Calculated properties

α-aluminum(III) oxide (R-3c, rhombohedral), Mg_Al-V_O, charge -1, atom: Al with 5 O at 1.88 to 2.08 Å, 1.7 Å from the defect by HSE06 ΔSCF on r2SCAN geometries (remark: such values missed their lab check, which had only other elements) → Al 2p XPS chemical shift relative to the defect-free host -1.04 eV